Calculated properties

| crystal | space group | system | method | surface energy [J/m²] |
|---|---|---|---|---|
| Mo$_6$Nb(0001) | R$\bar{3}$m | 19.1 Å slab | DFT (PBEsol) | 3.53 |